Calculated properties

## Fe4PtNi5 (P2/m), -1.5% biaxial strain in the (100) plane
DFT (PBE) results
DOS within ~0.2 eV of E_F: 0.757 states/eV per atom
spin polarization near the Fermi level: -44.74 %
maximum local spin moment: 2.692 μB

## FeB-type TiSi (Pnma), at 5 GPa
MS2 results
DOS within ~0.2 eV of E_F: 0.264 states/eV per atom

## InPb4Te5 (No. 139), -2% uniaxial strain along [100]
DFT (PBEsol) results
remark: doubtful: the k-mesh, or the interpolation on it, may be too coarse
DOS within ~0.2 eV of E_F: 0.161 states/eV per atom

## LiRh3 (No. 44), +1.6% biaxial strain in the (100) plane
RPBE results
DOS within ~0.2 eV of E_F: 0.916 states/eV per atom
mean carrier speed at the Fermi energy: 3.995 10⁵ m/s

## TaMoS2Te2 (No. 156)
PBE+D3(BJ) results
DOS within ~0.2 eV of E_F: 0.616 states/eV per atom

## cubic Laves phase LaNi2, +0.5% biaxial strain in the (111) plane
DFT (PBE) results
DOS within ~0.2 eV of E_F: 0.585 states/eV per atom
strain energy: 0.364 meV/atom
average in-plane stress (σ_xx + σ_yy)/2 (tensile > 0): 0.696 GPa

## TaNbCN (No. 25), on the lattice of TaWCN
SCAN results
DOS within ~0.2 eV of E_F: 0.493 states/eV per atom
mean carrier speed at the Fermi energy: 4.035 10⁵ m/s

## FePtNi6 (No. 25), +2% biaxial strain in the (010) plane
DFT (PBE) results
DOS within ~0.2 eV of E_F: 1.277 states/eV per atom
spin polarization near the Fermi level: -71.81 %
maximum local spin moment: 2.942 μB

## RhCu2 (No. 164), on the lattice of RhCo2
DFT (PBEsol) results
DOS within ~0.2 eV of E_F: 0.752 states/eV per atom
mean carrier speed at the Fermi energy: 4.077 10⁵ m/s
directionally averaged bare plasma frequency: 6.872 eV
basal-plane Drude plasma energy ħω_p: 7.074 eV
c-axis Drude plasma frequency: 6.450 eV
direction-averaged resistivity scaling figure of merit (ρ_0λ): 6.957 10⁻¹⁶ Ω m²

## antiperovskite Cr3PtN, +3.6% biaxial strain in the (111) plane, other dimensions held
DFT (PBEsol) results
DOS within ~0.2 eV of E_F: 1.313 states/eV per atom
spin polarization near the Fermi level: 4.14 %
maximum local spin moment: 0.603 μB

## NbSF2 (No. 123), -4.5% biaxial strain in the (001) plane
DFT (PBEsol) results
DOS within ~0.2 eV of E_F: 0.377 states/eV per atom
mean carrier speed at the Fermi energy: 5.847 10⁵ m/s
strain energy: 80.86 meV/atom
average in-plane stress (σ_xx + σ_yy)/2 (tensile > 0): -16.60 GPa

## rock-salt CdTe (No. 225)
DFT-LDA results
DOS within ~0.2 eV of E_F: 0.431 states/eV per atom
mean carrier speed at the Fermi energy: 6.005 10⁵ m/s

## CsCl-type AuLi (Pm-3m)
MS2 results
DOS within ~0.2 eV of E_F: 0.248 states/eV per atom
mean carrier speed at the Fermi energy: 11.25 10⁵ m/s

## ScGaN2 (P4/mmm), on the lattice of ScInN2
r2SCAN meta-GGA results
remark: doubtful
DOS within ~0.2 eV of E_F: 0.051 states/eV per atom

## TaMoN2 (P-6m2), at 2 GPa
DFT (PBE) results
DOS within ~0.2 eV of E_F: 0.403 states/eV per atom

## SnReSe4 (No. 10), at 1 GPa
r²SCAN+rVV10 results
DOS within ~0.2 eV of E_F: 0.477 states/eV per atom
spin polarization near the Fermi level: -17.80 %
maximum local spin moment: 0.626 μB